crystal & symmetry & case & functional & remark & result \\
\hline
Sm$_{2}$RhGe$_{3}$ & P6$_{3}$/mmc & - & r²SCAN & - & volume per atom 21.0 Å3/atom \\
Mg$_{6}$NiO$_{8}$ & Fm-3m & (311)-oriented surface, non-spin-polarized & r2SCAN+U & may be polar & E$_{surf}$ 2.23 J/m2 \\
Ca$_{5}$Nb$_{4}$O$_{15}$ & P-3m1 & - & r2SCAN+rVV10 & - & volume per atom 12.6 Å3/atom \\
Y$_{2}$MgGe$_{2}$ & Cmmm & - & r²SCAN & - & volume per atom 23.3 Å3/atom \\
Sc23GaAl40O96 & C222 & - & r²SCAN & - & net magnetic moment μ 0.00 μB per atom \\
Ba$_{24}$MnMo$_{7}$O$_{48}$ & P1 & - & r²SCAN & - & density 6.18 g cm⁻³; energy relative to competing phases 22 meV per atom; cohesive energy 5.61 eV atom⁻¹ \\
HoMoO4Cl & C2/m & - & HSE & 4f levels left out & computed minimum direct energy gap 4.14 eV; computed SOC-corrected band gap 3.76 eV \\
Ag$_{3}$Sn$_{3}$Ge$_{2}$P$_{6}$ & I-43m & (100)-oriented surface & r²SCAN & - & E$_{surf}$ 0.76 J/m2 \\
MnBe$_{15}$Sn$_{16}$P$_{32}$ & P-4 & - & r²SCAN & - & heat of formation -0.28 eV atom⁻¹ \\
AgZnInSe$_{3}$ & I-42d & - & r2SCAN+rVV10 & - & density 5.65 g cm⁻³; energy relative to competing phases 15 meV per atom; cohesive energy 3.19 eV atom⁻¹ \\
TiGeO$_{4}$ & Cmmm & - & derived from r2SCAN, and from the RPA on the lowest face (on RPBE's orbitals, with r2SCAN's relaxation) & - & Griffith fracture toughness K$_{Ic}$ from the RPA surface energy 0.763 MPa √m \\
Sn$_{3}$GeO$_{5}$ & P2$_{1}$ & interstitial Mg ($\mathrm{Mg_{i}}$) & r2SCAN, against HSE06's band edges & - & donor level below the CBM 1.09 eV; deepest defect transition level, from the nearer of the VBM and CBM 1.09 eV \\
CuTiTe$_{2}$ & P2$_{1}$/m & (10-1)-oriented surface & r²SCAN & - & vacuum work function 4.65 eV \\
Sr$_{3}$Sc$_{4}$O$_{9}$ & R3 & - & r2SCAN+rVV10 & - & density 4.49 g cm⁻³; energy relative to competing phases 46 meV per atom; cohesive energy 6.61 eV atom⁻¹ \\
WMo7(P2O7)8 & P-1 & - & r2SCAN+U & - & volume per atom 13.0 Å3/atom \\
MgHgTe$_{2}$ & R3m & Cs-on-Mg substitution ($\mathrm{Cs_{Mg}}$) & the study of a defect (r2SCAN+rVV10, against HSE06's band edges, with one trapped carrier's self-interaction removed) & - & ΔE$_{f}$ of the defect at midgap under optimal growth conditions for its formation 2.06 eV; formation energy of the defect on its preferred site (Fermi level at midgap, most favourable chemical potentials) 2.06 eV \\